{"compound": "BeCuAgGeS4", "space_group": "I-4", "method": "DFT (PBEsol)", "volume [Å³/atom]": 18}
{"compound": "Co8SiGe3", "space_group": "Pm-3m", "method": "PET-OMat-S (machine-learned potential)", "highest zone-centre vibration of the computed cell [cm⁻¹]": 391.7, "energy of mixing from Co2Si and Co2Ge in the Fm-3m structure [meV/atom]": 0.772}
{"compound": "W3Mo3Al2", "space_group": "R32", "method": "DFT (PBEsol)", "phonon-limited resistivity at 300 K [μΩ cm]": 24}
{"compound": "Ta3W2Ru", "space_group": "P4/mmm", "method": "HSE06 hybrid DFT", "density of states within about 0.2 eV of the Fermi level [states/eV per atom]": 0.368}
{"compound": "Co3Ge", "space_group": "I4/mmm", "method": "PBEsol+DMFT", "largest lasting moment of a d shell in the paramagnet [μB]": 0.659, "largest instantaneous moment of a d shell [μB]": 1.541, "mass enhancement of the quasiparticles": 1.882}
{"compound": "ZnCdC2N4", "space_group": "R-3m", "system": "1 + 1 superlattice", "method": "r2SCAN meta-GGA", "theoretical band gap [eV]": 2.7}
{"compound": "Cs2LiOCl", "space_group": "P4/mmm", "method": "DFT (PBEsol)", "mean electron mass [m_e]": 0.39}
{"compound": "Al5As2Sb3", "space_group": "R3m", "method": "PET-OMat-S (machine-learned potential)", "volume [Å³/atom]": 27}
{"compound": "W4Nb7Mo", "space_group": "I4/mmm", "method": "r2SCAN meta-GGA", "density of states within about 0.4 eV of the Fermi level [states/eV per atom]": 0.809}
{"compound": "In2GaPSb2", "space_group": "P-4m2", "method": "PET-OMat-S (machine-learned potential)", "lowest optical phonon at the zone centre (negative if imaginary) [cm⁻¹]": 33.77}
{"compound": "MgHg2STe2", "space_group": "P3m1", "method": "DFT (PBEsol)", "lowest optical phonon at the zone centre (negative if imaginary) [cm⁻¹]": 18.81, "mean lattice thermal conductivity at 300 K [W/(m K)]": 1.243, "lattice thermal conductivity across the c axis at 300 K [W/(m K)]": 1.527, "mean lattice thermal conductivity at 300 K with a single isotope of each element [W/(m K)]": 1.250}
{"compound": "CaAg2Se2", "space_group": "P-3m1", "method": "r2SCAN meta-GGA", "volume [Å³/atom]": 23}
{"compound": "HfZrBr8", "space_group": "P2", "method": "r2SCAN+D3(BJ)", "remark": "without LO-TO splitting", "top optical phonon [cm-1]": 283}
{"compound": "KSeO2F", "space_group": "P21/m", "method": "HSE06 hybrid DFT", "remark": "without LO-TO splitting", "top optical phonon [cm-1]": 936}
{"compound": "SiN", "space_group": "Pnnm", "method": "PET-OMat-S (machine-learned potential)", "energy of formation [eV/atom]": -0.9}
{"compound": "ZnSiN2", "space_group": "R-3m", "system": "at 2 GPa", "method": "DFT (PBEsol)", "remark": "without LO-TO splitting", "top optical phonon [cm-1]": 729}
{"compound": "TaPt2", "space_group": "I4/mmm", "method": "r2SCAN meta-GGA", "remark": "without LO-TO splitting", "top optical phonon [cm-1]": 179}
{"compound": "Ba2ZrGeO6", "space_group": "P4/mmm", "method": "DFT (PBEsol)", "lowest optical phonon at the zone centre (negative if imaginary) [cm⁻¹]": -143.1, "mean electronic relative permittivity": 5.085, "long-wavelength refractive index (mean over directions)": 2.255, "birefringence (extraordinary less ordinary index)": -0.028}
{"compound": "SrAu2Si2", "space_group": "I4/mmm", "method": "HSE12s", "density of states within about 0.2 eV of the Fermi level [states/eV per atom]": 0.262}
{"compound": "In2Ti2O7", "space_group": "C2/m", "method": "r2SCAN meta-GGA", "remark": "without LO-TO splitting", "top optical phonon [cm-1]": 881}
{"compound": "Ca2Zn3O5", "space_group": "R-3m", "method": "r2SCAN meta-GGA", "remark": "doubtful", "hole mass (harmonic mean over directions) [m_e]": 0.993}
{"compound": "LaNiCuGa", "space_group": "R3m", "method": "HSE06 hybrid DFT", "remark": "without LO-TO splitting", "top optical phonon [cm-1]": 217}
{"compound": "VMo5Ni2", "space_group": "P-4m2", "method": "OFR2", "density of states within about 0.4 eV of the Fermi level [states/eV per atom]": 1.175}
{"compound": "SrCa2O3", "space_group": "Immm", "method": "DFT (PBEsol)", "volume [Å³/atom]": 16}
{"compound": "MnRhTe", "space_group": "F-43m", "method": "optB88-vdW", "density of states within about 0.2 eV of the Fermi level [states/eV per atom]": 0.494, "mean Fermi velocity [10⁵ m/s]": 4.402, "spin polarisation near the Fermi level [%]": 81.40, "largest spin moment on one atom [μB]": 4.024}
{"compound": "CaLaZn3In", "space_group": "P3m1", "method": "r2SCAN meta-GGA", "elastic constant C33 [GPa]": 58.86, "elastic constant C44 [GPa]": 29.97, "Poisson's ratio (Hill average)": 0.254, "longitudinal speed of sound in a polycrystal [km/s]": 3.953, "transverse speed of sound in a polycrystal [km/s]": 2.271, "elastic Debye temperature [K]": 261.1}
{"compound": "Au4Ag2ZnCd", "space_group": "I4/mmm", "method": "PET-MAD-S 1.6 (machine-learned potential)", "shear modulus (Hill average) [GPa]": 19.33, "Young's modulus (Hill average) [GPa]": 54.57, "highest zone-centre vibration of the computed cell [cm⁻¹]": 167.9, "Poisson's ratio (Hill average)": 0.411, "longitudinal speed of sound in a polycrystal [km/s]": 3.023, "transverse speed of sound in a polycrystal [km/s]": 1.174}
{"compound": "Cu2ZnPbSe4", "space_group": "I-4", "system": "at 2 GPa", "method": "r2SCAN meta-GGA", "density of states within about 0.2 eV of the Fermi level [states/eV per atom]": 0.235}
{"compound": "MnRuPtAl", "space_group": "F-43m", "method": "mBEEF", "density of states within about 0.2 eV of the Fermi level [states/eV per atom]": 0.550, "mean Fermi velocity [10⁵ m/s]": 3.168, "spin polarisation near the Fermi level [%]": 83.86, "largest spin moment on one atom [μB]": 3.781}
{"compound": "PdSe2Br6", "space_group": "P-1", "system": "at 1 GPa", "method": "rVV10", "lowest optical phonon at the zone centre (negative if imaginary) [cm⁻¹]": 42.43}
{"compound": "Rh2AlSi2", "space_group": "P-3m1", "method": "optB86b-vdW", "energy of formation [eV/atom]": -0.7}
{"compound": "TaMoPt6", "space_group": "P-6m2", "method": "r2SCAN meta-GGA", "density [g/cm³]": 19.48, "mean distance to the nearest neighbour [Å]": 2.731, "lattice constant a [Å]": 5.545, "lattice constant c [Å]": 4.635, "mean distance from the Pt site to its 12 nearest neighbours [Å]": 2.798}